Calculated properties

compound, system, method, remark, ²⁹Si HFC Axx (principal value of smallest magnitude) [MHz], intermediate-magnitude principal value of the ²⁹Si hyperfine tensor [MHz], ²⁹Si A-tensor eigenvalue of greatest magnitude [MHz]
Si, "Si interstitial (Si(i)), charge +1, spin 1/2, about C3v symmetry, nucleus: Si with 4 Si at 2.35 to 2.37 Å, 4.49 Å from the atom with the most spin, mean of 3 alike", HSE06, this charge is never the stable one; the isotropic part lacks core polarization, -57.4, -57.6, -64.8